CsRb2PaS4 (C2/m) / r2SCAN+rVV10 / band centre from the valence band top (filled shells, Pa 5f): -0.87 eV / electrons per atom (filled shells, S 3p): 4.8 / band centre from the valence band top (filled shells, S 3p): -1.26 eV
Cu2CdSiTe2S2 (C2) / r2SCAN / band centre from the valence band top (filled shells, Te 5s): -11.62 eV / electrons per atom (filled shells, Te 5p): 4.6 / band centre from the valence band top (filled shells, Te 5p): -3.09 eV / electrons per atom (filled shells, S 3p): 4.8 / band centre from the valence band top (filled shells, S 3p): -4.38 eV
In3PaSn2Te6 (C2/m) / r2SCAN+rVV10 / band centre from the valence band top (filled shells, Te 5p): -2.81 eV
tetragonal AgSbBr6 (P42/m) / r2SCAN+rVV10 / band centre from the valence band top (filled shells, Br 4p): -2.07 eV
triclinic Mo4V8Ga3S24 (P1) / r2SCAN / band centre from the valence band top (filled shells, Mo 4d): -2.84 eV / electrons per atom (filled shells, S 3p): 4.5 / band centre from the valence band top (filled shells, S 3p): -3.47 eV
triclinic RbCmCl4 (P-1) / r2SCAN+rVV10 / band centre from the valence band top (filled shells, Cl 3p): -1.32 eV
orthorhombic PbSr2BaCl8 (Pmmm) / r2SCAN+rVV10 / band centre from the valence band top (filled shells, Cl 3p): -1.37 eV
monoclinic PuK2Cl6 (C2/m) / r2SCAN+U / band centre from the valence band top (filled shells, Cl 3p): -1.44 eV